First-principles data

HfMoN2 (space group P-6m2, No. 187), O_N, 1 out of 18
functional: LAK
remark: doubtful: it includes the strain energy of another functional's geometry
substitutional energy: -1.0 eV

ordered Sc0.5In0.5N (space group P2/m, No. 10), C_N (site 3 of 4), 1 out of 12
functional: DFT (PBEsol)
remark: doubtful
substitutional energy: 3.5 eV

ordered Mg0.25Hg0.25Zn0.5S (space group P3m1, No. 156), Sb_S (next to 3 Hg and 1 Zn), 1 out of 16
functional: SevenNet-0 (machine-learned potential)
substitutional energy: 1.4 eV

CdInAlO4 (space group Imma, No. 74), N_O (next to 1 Al, 1 Cd and 2 In), 1 out of 16
functional: r2SCAN meta-GGA
substitutional energy: 5.1 eV

ordered LiZnP0.5As0.5 (space group R3m, No. 160), S_P, +1.2% biaxial strain in the (0001) plane (cubic {111}), 1 in 4 substituted
functional: PBE+D3
remark: doubtful: it includes the strain energy of another functional's geometry
substitutional energy: 0.1 eV

Hf2Zr3NbN6 (space group P2/m, No. 10), S_N (next to 1 Hf, 1 Nb and 4 Zr), 1 out of 12
functional: SevenNet-l3i5 (machine-learned potential)
substitutional energy: 1.6 eV

MoP (space group P3m1, No. 156), As_P, 1 out of 18
functional: PET-OMAD-S (machine-learned potential)
substitutional energy: 1.1 eV

ordered Ga0.5Al0.5P (space group Pmc2_1, No. 26), Ge_P (site 1 of 2), 1 out of 16
functional: DFT (PBEsol)
substitutional energy: 2.0 eV

β-SnTe, Se_Te, 1 out of 16
functional: DFT-LDA
remark: doubtful: it includes the strain energy of another functional's geometry
substitutional energy: -0.2 eV

Bi3SbTe6, Mg_Bi (site 2 of 3) in a sheet, 1 out of 6
functional: DFT (PBEsol)
substitutional energy: -0.5 eV

beta-MoSi2, In_Si, 1 out of 18
functional: DFT (PBEsol)
substitutional energy: 2.1 eV

GeSi3 (space group R3), Ga substituting for Ge (site 2 of 3), 1 in 6
functional: DFT (PBE)
remark: doubtful: it includes the strain energy of another functional's geometry
substitutional energy: 0.4 eV